Q: What does HSE06 give for the intermetallic Ta$_{3}$Mo$_{4}$Cr(110) surface (P4/mmm, no. 123) (6.7 Å thin film)?
A: The work function Φ is 4.74 eV.

Q: What does r2SCAN give for the intermetallic TiCu$_{2}$(010) surface (Cmcm, no. 63) (6.8 Å thin film)?
A: The work function Φ is 4.45 eV.

Task: estimate the vdW-DF-C09 result for the intermetallic TiV$_{3}$(001) surface (Cmcm, no. 63) (8.4 Å thin film) (remark: doubtful: it includes the strain energy of another functional's geometry).
Answer: surface formation energy 2.66 J/m^2

Task: estimate the WC result for the IrSiTe(100) surface (P2$_{1}$/c, no. 14) (17.3 Å thin film).
Answer: electron affinity χ 4.66 eV

Q: What does HSE06 give for a silver-on-bismuth substitution (Ag$_{\mathrm{Bi}}$) in intermetallic Ga$_{2}$SnBi$_{2}$ (I4/mmm, no. 139) (substitution level 1/10) (remark: doubtful: it includes the strain energy of another functional's geometry)?
A: The substitutional energy is 0.09 eV.

Q: What does revPBE0 give for a neutral aluminum vacancy defect (v$_{\mathrm{Al}}$) (site 3 of 4) in scandium gallium aluminum nitride (Sc$_{2}$GaAl$_{5}$N$_{8}$) (Cm, no. 8) (32-atom supercell) (remark: doubtful)?
A: The calculated largest energy gap near the Fermi level is 2.213 eV.

Task: estimate the PET-OMat-S+D3(BJ) (machine-learned potential) result for VTeI (P2$_{1}$/m, no. 11).
Answer: K$_{0}$ 34 GPa

Task: estimate the r2SCAN result for the (11-20) surface of Ag3Al (P-6m2) (4.3 Å film).
Answer: surface formation energy 1.16 J/m^2

Q: What does r2SCAN give for a tantalum-on-tungsten substitution (Ta$_{\mathrm{W}}$) (site 1 of 2) in intermetallic W$_{2}$Ru$_{5}$Co (Amm2, no. 38) (substitution level 1/8)?
A: The N(E) within ~0.4 eV of E$_{F}$ is 0.936 states/eV per atom.

Q: What does HSE03 give for the (10$\bar{1}$1) surface of lutetium oxide (Lu$_{2}$O$_{3}$) (R$\bar{3}$c, no. 167) (9.2 Å thin film) (remark: doubtful: it includes the strain energy of another functional's geometry)?
A: The surface formation energy is 1.83 J/m^2.

Q: What does r2SCAN give for a neutral fluorine vacancy defect (v$_{\mathrm{F}}$) in BaAlBO$_{3}$F$_{2}$ (P6$_{3}$/m, no. 176) (48-atom supercell)?
A: The cell spin magnetic moment is 1 μ_B and the largest local spin magnetic moment μ$_{spin}$ is 0.041 μ_B.

Task: estimate the rigid-ion Morse (force field) result for stishovite (SiO$_{2}$).
Answer: C$_{44}$ 129.3 GPa, Hill-averaged Poisson ratio 0.291, speed of sound (longitudinal, polycrystalline) 11.09 km/s, transverse elastic wave velocity in the polycrystal 6.024 km/s and Θ$_{D}$ (elastic) 986.2 K
Experiment gives it a C44 of 258 GPa (stishovite, Brillouin scattering), a Poisson's ratio of 0.217 (stishovite), a longitudinal speed of sound of 11.7 km/s (stishovite, 298 K, isotropic average from elastic moduli), a transverse speed of sound of 7.405 km/s (stishovite, single crystal, 298 K, Hill average from single-crystal constants, Brillouin scattering) and a Debye temperature of 1217 K (stishovite, from elastic constants, from room-temperature mean sound velocity).